Compound & Symmetry & Method & DOS within ~0.2 eV of E$_{F}$ [states/eV per atom] & Spin polarisation near the Fermi level [%] & Maximum site-projected spin moment [Bohr magnetons] \\
\hline
CrAu7 & Fm-3m & optB88-vdW & 0.311 & -23.80 & 3.790 \\